DFT results

* ScAlO3 [Pm-3m]: DFT-HSE06 theoretical minimum direct energy gap 3.83 eV
* HgIn4P4S [R3m, #160]: DFT-HSE06 theoretical band gap 1.13 eV
* YPd(111) [Cmcm, #63]: DFT-r2SCAN workfunction 3.35 eV
* BiInTe3 [P21/m, #11], interstitial beryllium: r2SCAN+rVV10, against HSE06's band edges donor level below the CBM 0.22 eV, ionization energy of the deepest defect level, measured from the nearer band edge 0.22 eV
* Co2O(PO4) [I41/amd, #141], (001) facet: DFT-r2SCAN workfunction 5.43 eV
* Ba16MnSc7Mo8O48 [Fm-3m]: r2SCAN+U cell volume per atom 13.8 A^3/atom
* Mg3CdS4 [I-42m], neutral Cd vacancy, Cd-rich: r2SCAN+rVV10 formation energy 5.13 eV
* CaZrO3 [R-3, #148]: DFT-HSE06 theoretical band gap 6.56 eV
* HfV2O6(001) [C2/m, #12]: r2SCAN+U E_ads (H2O, metal/metalloid ion site) -0.70 eV, E_ads (CO, metal/metalloid ion site) -0.56 eV, E_ads(CO) − E_ads(H2O) on a metal or metalloid ion 0.13 eV
* ZrAuCd [P63/mmc]: DFT-r2SCAN formation energy per atom -0.47 eV atom⁻¹
* Zr5SiSb3 [P63/mcm], (21-30) surface: DFT-r2SCAN surface formation energy 1.35 J/m²
* LaPdCuSi2 [I-4m2, #119]: DFT-r2SCAN formation energy per atom -0.79 eV atom⁻¹